Computed values

amorphous InGaZnO4 of low density (4.75 g/cm³), In atom (neighbours O at 2.10, 2.10, 2.22, 2.23, 2.23 and 2.24 Å; nearest metal Ga at 3.02 Å; 5.2 Å from the defect) at an O vacancy holding one H (charge 0; as H on metal; the missing O was bonded to 1 In, 1 Ga and 1 Zn; nearest metals In at 2.1 Å, Zn at 2.1 Å, Ga at 3.0 Å, Ga at 3.5 Å and Zn at 3.7 Å) | LAK on r2SCAN geometries (remark: not checked against measurements; a learned potential made the glass; the isotropic part lacks core polarization; this form is never the stable one in HSE06) | isotropic ¹¹⁵In hyperfine coupling: 55.9 MHz | principal ¹¹⁵In hyperfine value (smallest in size): 52.8 MHz | principal ¹¹⁵In hyperfine value (middle in size): 53.4 MHz | principal ¹¹⁵In hyperfine value (largest in size): 61.5 MHz
amorphous In-Ga-Zn-O (In:Ga:Zn = 3:2:1), In atom (neighbours O at 2.07, 2.11, 2.21, 2.21 and 2.29 Å; nearest metal Zn at 3.32 Å; 5.21 Å from the defect) at an O vacancy holding one H (charge 0; as H on metal; the missing O was bonded to 2 In, 1 Ga and 1 Zn; nearest metals Zn at 1.9 Å, Ga at 2.0 Å, In at 2.5 Å, In at 3.0 Å and In at 3.6 Å) | HSE06 on r2SCAN geometries (remark: not checked against measurements; a learned potential made the glass; it may ionize in a larger cell; this method's Ga and In couplings were 30 to 70% too small in two measured radicals; the isotropic part lacks core polarization; this form is never the stable one in HSE06) | isotropic ¹¹⁵In hyperfine coupling: 517 MHz | principal ¹¹⁵In hyperfine value (smallest in size): 510 MHz | principal ¹¹⁵In hyperfine value (middle in size): 510 MHz | principal ¹¹⁵In hyperfine value (largest in size): 531 MHz
amorphous In-Ga-Zn-O (In:Ga:Zn = 4:2:3), In atom (neighbours O at 2.09, 2.10, 2.11, 2.23 and 2.38 Å; nearest metal In at 3.33 Å; 7.32 Å from the defect) at an O vacancy holding one H (charge 0; as H on metal; the missing O was bonded to 3 In; nearest metals In at 2.1 Å, In at 2.2 Å, In at 2.3 Å, Ga at 3.0 Å and Zn at 3.4 Å) | r²SCAN (remark: not checked against measurements; a learned potential made the glass; it may ionize in a larger cell; this method's Ga and In couplings were 30 to 70% too small in two measured radicals; the isotropic part lacks core polarization; this form is never the stable one in HSE06) | isotropic ¹¹⁵In hyperfine coupling: 101 MHz | principal ¹¹⁵In hyperfine value (smallest in size): 101 MHz | principal ¹¹⁵In hyperfine value (middle in size): 101 MHz | principal ¹¹⁵In hyperfine value (largest in size): 102 MHz
amorphous In-Ga-O with In:Ga = 1:1, In atom (neighbours O at 2.04, 2.05, 2.10 and 2.28 Å; nearest metal Ga at 3.07 Å; 2.33 Å from the defect) at an O vacancy with one H 3.4 Å away (charge 0; as H on metal; the missing O was bonded to 3 In and 1 Ga; the metals nearest to the vacant site are In at 1.6 Å, Ga at 2.2 Å, In at 2.3 Å, In at 3.3 Å and Ga at 3.6 Å) | HSE06 on r2SCAN geometries (remark: not checked against measurements; a learned potential made the glass; this method's Ga and In couplings were 30 to 70% too small in two measured radicals; the isotropic part lacks core polarization; this form is never the stable one in HSE06) | isotropic ¹¹⁵In hyperfine coupling: 774 MHz | principal ¹¹⁵In hyperfine value (smallest in size): 723 MHz | principal ¹¹⁵In hyperfine value (middle in size): 727 MHz | principal ¹¹⁵In hyperfine value (largest in size): 872 MHz